Simulation summary

At the r2SCAN level, Hf4ScN5 (R-3m, rhombohedral) shows a net magnetization of 0.00 μ_B/atom.
According to r2SCAN, Al4Ir5Si (R-3m, rhombohedral) (remark: the magnetic order is undecided) has a net magnetization of 0.11 μ_B/atom.
At the r2SCAN level, Co3Ge (Pm-3m, cubic) shows a net magnetization of 1.20 μ_B/atom.
According to r2SCAN, SnRu3Sc3YCs (I-4m2, tetragonal) has a net magnetization of 0.00 μ_B/atom.
At the r2SCAN+rVV10 level, Al3InZn2Se8 (C2, monoclinic) shows a net magnetization of 0.00 μ_B/atom.
According to r2SCAN, CdTa3P2S2 (R-3m, rhombohedral) has a net magnetization of 0.00 μ_B/atom.
At the r2SCAN+rVV10 level, Ru2VIn (Fm-3m) shows a net magnetization of 0.00 μ_B/atom.
At the r2SCAN level, Sn3HfO8 (Pmmm, orthorhombic) shows a net magnetization of 0.00 μ_B/atom.